Simulation summary

Q: What does r2SCAN meta-GGA give for tetragonal Fe$_{5}$Pt$_{3}$Pd$_{2}$ in P4/mmm, #123?
A: The density of states N(E) averaged over approximately E$_{F}$ ± 0.2 eV is 0.608 states/eV per atom, the spin polarisation near the Fermi level is -57.48 %, the Hill shear modulus is 86.25 GPa, the isotropic Young's modulus in the Voigt–Reuss–Hill (VRH) scheme is 226.3 GPa, the elastic stiffness constant C$_{11}$ is 363.9 GPa and the elastic stiffness constant C$_{12}$ is 79.38 GPa.

Task: estimate the HSE06 hybrid DFT result for a B$_{\mathrm{Ge}}$ center (site 3 of 5) in hexagonal SnGe$_{5}$ in P6$_{3}$mc, #186 (1 in 40).
Answer: calculated occupied-unoccupied gap 0.000 eV

Task: estimate the r2SCAN meta-GGA result for Hf substituting for Ti in Ti2NbAl9 in I4/mmm (1 in 8).
Answer: cell length a 3.832 angstrom, unit cell dimension c 25.83 angstrom, mean distance between the dopant and its 12 nearest neighbours 2.853 angstrom and relative change in volume per atom 0.738 %

Q: What does DFT (PBEsol) give for a Ge$_{\mathrm{Sb}}$ center (site 1 of 6) in monoclinic In$_{3}$Ga$_{4}$AsSb$_{6}$ in Cm, #8 (1 in 18)?
A: The substitution energy E$_{sub}$ is 0.39 eV.

Q: What does HISS give for tetragonal Ge$_{2}$C (110) in I4$_{1}$/amd, #141 (3.7 Å film)?
A: The calculated band-gap energy is 0.00 eV.

Task: estimate the r2SCAN meta-GGA result for hexagonal Hf$_{4}$AuZnN$_{2}$ (11$\bar{2}$0) in P$\bar{6}$m2, #187 (8.0 Å film).
Answer: E$_{surf}$ 1.92 J m⁻²

Task: estimate the HSE06+D3(BJ) result for a free-standing 2D crystal of orthorhombic ordered CrTeBr$_{0.5}$I$_{0.5}$ in Pmm2, #25 (2 layers) (remark: doubtful).
Answer: work function Φ 5.79 eV

Q: What does r2SCAN meta-GGA give for a H$_{\mathrm{i}}^{0}$ center in monoclinic ordered InP$_{0.4}$As$_{0.4}$Sb$_{0.2}$ in Cm, #8 (30-atom cell)?
A: The largest host-atom relaxation distance is 0.479 angstrom.

Task: estimate the r²SCAN+rVV10 result for TiMnTe4 in P-3m1.
Answer: density of states N(E) averaged over approximately E$_{F}$ ± 0.4 eV 0.461 states/eV per atom, spin polarisation near the Fermi level 44.54 % and highest spin moment of any atom 3.625 μ_B

Task: estimate the r2SCAN meta-GGA result for a Va$_{\mathrm{In}}^{0}$ center (next to 6 In and 6 Mg) in rhombohedral Mg$_{2}$In$_{3}$ in R$\bar{3}$m, #166 (35-atom cell, In-rich).
Answer: ΔE$_{f}$ 0.97 eV

Q: What does r2SCAN meta-GGA give for a Sn$_{\mathrm{Si}}$ center in trigonal Mg$_{2}$SiO$_{4}$ in P$\bar{3}$m1, #164 (1 in 6)?
A: The substitution energy E$_{sub}$ is 5.19 eV.

Task: estimate the DFT (PBEsol) result for tetragonal TaAu$_{2}$Cu in P4/mmm, #123 (remark: without LO-TO splitting).
Answer: highest phonon wavenumber at q = 0 (without LO–TO splitting) 194 cm^-1